Computed values

| Formula | Space group | Functional | Reflectance (450 nm) [%] | Reflectance (550 nm) [%] | Reflectance (633 nm) [%] | Reflectance (650 nm) [%] |
|---|---|---|---|---|---|---|
| LaRh3Sn2 | No. 191 | DFT-r2SCAN | 52 | 46 | 66 | 67 |
| CMgSc3 | No. 194 | DFT-r2SCAN | 38 | 45 | 47 | 46 |
| LaNiAl4 | Cmcm | DFT-r2SCAN | 57 | 57 | 58 | 58 |
| GaLa4Mg3 | No. 123 | DFT-r2SCAN | 56 | 57 | 60 | 61 |